Computed values

crystal; space group; system; functional; remark; result; experimental value
As2 Ga1 In3 Sb2; Pmm2; -; PBEsol; -; "volumetric mass density 5.606 g/cc; average nearest-neighbor distance 2.644 Å; lattice parameter a 4.377 Å; lattice constant b 4.395 Å; c-axis length 12.43 Å; ⟨dNN⟩ (Sb site, 4-fold coordination) 2.751 Å"; -
O6 Pb1 Sr1 Ti2; I4mm; -; r2SCAN; doubtful; electron effective mass 0.71 m_e; -
GeSi2N4; R3m; at 8 GPa; r2SCAN; -; volume per atom 8.6 Å3/atom; -
zirconium tetrachloride; P2/c; +0.75% (010) biaxial strain; PET-OMat-S+D3(BJ) (machine-learned potential); -; "strain energy per atom 0.258 meV/atom; mean in-plane stress σ∥ (positive = tensile) 0.190 GPa"; -
niobium; -; -; PET-OMAD-S (machine-learned potential); -; "shear modulus (VRH average) 22.19 GPa; Hill Young's modulus EH 63.39 GPa; elastic stiffness c11 196.3 GPa; elastic stiffness c12 123.0 GPa; elastic stiffness c44 15.66 GPa"; shear modulus 37.5 GPa (bcc, polycrystal, 298 K, commercial purity), Young's modulus 105 GPa (bcc), C11 245.5 GPa (single crystal, 298 K), C12 135 GPa (bcc), C44 28.73 GPa (bcc, single crystal, 300 K, adiabatic)
Hf2 La1 Na1 O6; P4/mmm; -; PBEsol; -; "volumetric mass density 7.612 g/cc; average nearest-neighbor distance 2.188 Å; lattice parameter a 4.040 Å; c-axis length 8.219 Å; ⟨dNN⟩ (Hf site, 6-fold coordination) 2.045 Å"; -
Fe1 Ge2 La1 Mn1; I-4m2; -; PBE; -; volume per atom 18.0 Å3/atom; -
Ta3VC4; C2/m; C2/m order; LDA; doubtful: it includes the strain energy of another functional's geometry; relative energy E_rel (reference: P21/m ordering) -2.139 meV/atom; -